A Si atom (bonded to 3 O at 1.60 to 1.63 Å and 1 S at 2.12 Å; bonded to the added S; 3.2 Å into the amorphous SiO2 from the interface) at a Si dangling bond (backed by three O) with added S (charge 0; spin moment 1 μB; 2.9 Å into the amorphous SiO2 from the interface) in a stack of SiO2/Si(001) stack was studied in HSE (remark: one small model of the interface), where its ground-state IAO charge of Si equals 1.59 e.

Within LAK on r²SCAN geometries, an O atom (bonded to 1 In and 2 Ga; 2.76 Å from the defect) at an O vacancy (charge 0; the missing O was bonded to 3 Ga; nearest metals Ga at 1.6 Å, Ga at 2.5 Å, Zn at 2.6 Å, Ga at 2.6 Å and Ga at 3.3 Å) in non-crystalline In–Ga–Zn oxide with [In]:[Ga]:[Zn] = 1:3:2 (remark: such values missed their lab check; a learned potential made the glass) is found to have a C_Q(¹⁷O) of 4.25 MHz.

Within HSE06 on r²SCAN geometries, an O atom (bonded to 4 Zn at 1.95 to 2.07 Å) in non-crystalline In–Ga–Zn oxide with [In]:[Ga]:[Zn] = 5:1:6 (sample 5, generated by quenching, no defect introduced) (remark: such values missed their lab check; a learned potential made the glass) is found to have a C_Q(¹⁷O) of 2.11 MHz.

Within HSE06 on r²SCAN geometries, an O atom (neighbours Ga at 1.86 Å (which has 5 O), Ga at 1.88 Å (4 O), Zn at 2.03 Å (5 O); 3.64 Å from the defect) at interstitial H (charge -1; as H on metal; nearest metals Zn at 1.6 Å, Zn at 1.8 Å, Ga at 3.1 Å, Ga at 3.2 Å and Zn at 3.3 Å) in amorphous Ga-Zn oxide (Ga:Zn = 1:1) (remark: such values missed their lab check; a learned potential made the glass; usually not the lowest form at this charge) is found to have a C_Q(¹⁷O) of 5.04 MHz and an electric field gradient asymmetry parameter of 0.54.